First-principles data

r²SCAN+rVV10 predicts that triclinic elemental phosphorus(011) surface (P-1, no. 2) has a specific surface energy of 0.1 J/m2. r²SCAN+rVV10 predicts that tetragonal Ga2CuAsSe2(001) surface (I-4m2, no. 119) (remark: may be polar) has a specific surface energy of 1.3 J/m2. r²SCAN gives tetragonal NiV2Ti2(110) surface (I4/mmm, no. 139) (non-spin-polarized) a specific surface energy of 2.3 J/m2. r²SCAN gives monoclinic GaCa2GeN(10-1) surface (P21/m, no. 11) a specific surface energy of 0.9 J/m2. r²SCAN predicts that monoclinic Ir2Co5(31-1) surface (C2/m, no. 12) has a specific surface energy of 2.2 J/m2. r²SCAN gives the (100) surface of Sc3PbB (Pm-3m) a specific surface energy of 1.4 J/m2. r²SCAN gives the (221) surface of Sc3MgO (Pm-3m) a specific surface energy of 1.4 J/m2. r²SCAN predicts that tetragonal Ag4SbSe5(211) surface (I4/m, no. 87) has a specific surface energy of 0.4 J/m2.